Calculated properties

β-Si3N4(10-10) with 4.5 NH2 and 4.5 NH per nm², etch step (*N)3Si(NH2) + HF(g) → (*N)2SiF(NH2) + *NH (HF breaking the Si-N back bond), 1.32 nm² cell
functional: transition-state theory on rev-vdW-DF2//r²SCAN+rVV10
remark: r2SCAN+rVV10 missed its lab check on barriers; a higher saddle may lie on the way
log10 of the reaction rate per free site in s⁻¹ from the gas phase at 1 Torr and 250 °C: -5.2
log10 of the reaction rate per free site in s⁻¹ from the gas phase at 1 Torr and 600 °C: -2.0
log₁₀[k(25 °C)/s⁻¹] for reaction from the adsorbed complex: -14.6
log₁₀[k(250 °C)/s⁻¹] for reaction from the adsorbed complex: -2.8
log₁₀[k(600 °C)/s⁻¹] for reaction from the adsorbed complex: 3.4